Computed values

## Rb$_4$O$_8$ICl$_3$ in Imm2
DFT-HSE06 results
volume: 21.5 Å³/atom

## Ta$_8$Pt in Fmmm
DFT-PBEsol results
volume: 17.2 Å³/atom

## LaAu$_2$ZnAl in F222
DFT-r2SCAN results
volume: 21.0 Å³/atom

## Ba$_2$MgAu in R3m
DFT-r2SCAN results
volume: 43.0 Å³/atom

## KReCl5F in I4mm
DFT-r2SCAN results
volume: 37.3 Å³/atom

## Ca2AsH in P4/nmm
r2SCAN+D3(BJ) results
volume: 19.4 Å³/atom

## LaPtGe$_2$ in Cmcm
DFT-HSE06 results
volume: 21.0 Å³/atom

## Ta2Ti3WMo10 in Pmmm
DFT-r2SCAN results
volume: 15.9 Å³/atom

## Sn$_5$SiGe$_8$ in Cm
DFT-r2SCAN results
volume: 26.7 Å³/atom

## tetragonal perovskite SnTiO$_3$
DFT (LDA) results
volume: 12.4 Å³/atom

## LaScV2O8 in I-4m2
DFT-PBEsol results
volume: 13.3 Å³/atom

## Sc$_4$PN$_3$ in Pm-3m
DFT-PBEsol results
volume: 13.0 Å³/atom

## Pb$_2$CuO$_2$F$_2$ in Fmmm
DFT-r2SCAN results
volume: 15.1 Å³/atom

## Mg3ZnIn4As4Se4 in R3m
PET-OMat-S (machine-learned potential) results
volume: 28.1 Å³/atom

## MnCoPt2Ni2 in P2/m
DFT-r2SCAN results
volume: 12.9 Å³/atom

## BaCaZn$_4$O$_6$ in C2/m
rigid-ion Morse (force field) results
volume: 12.2 Å³/atom